* reduced-density amorphous InGaZnO₄ (ρ = 5.24 g cm⁻³), O atom (bonded to 1 In, 2 Ga and 1 Zn at 1.87 to 2.42 Å), pristine structure from quench run 2: LAK on r²SCAN geometries (remark: such values missed their lab check; a learned potential made the glass) electric quadrupole coupling constant C_Q of the O-17 nucleus 2.80 MHz